Computed values

r²SCAN run on Mn2Ni8Ga3Al2Si (space group R3m) finished: density ρ = 7.70 g/cc, decomposition energy (negative if stable) = 87 meV per atom, cohesive energy E_c = 4.42 eV atom⁻¹, electronic DOS g(E_F) = 0.46 per eV per atom
r2SCAN+rVV10 run on Ag2Hg3Ge3S6 (space group I-4m2) finished: magnetic moment per atom = 0.00 μB/atom